First-principles data

Crystal	Space group	System	Method	Remark	Surface formation energy [J/m^2]
Rh5AgIn4	P4/mmm	(101) surface, 12.5 Å film	optB88-vdW	doubtful: it includes the strain energy of another functional's geometry	1.87
SrAgVTe3	P2_1/m, No. 11	(100) facet, 7.6 Å film	DFT (PBEsol)	-	0.52
ScSe	P-6m2	(11-20) surface, 16.3 Å film	rev-vdW-DF2	doubtful: it includes the strain energy of another functional's geometry	1.02
perovskite LuGaO3	-	(100) facet, 8.3 Å film	DFT (r2SCAN)	-	1.55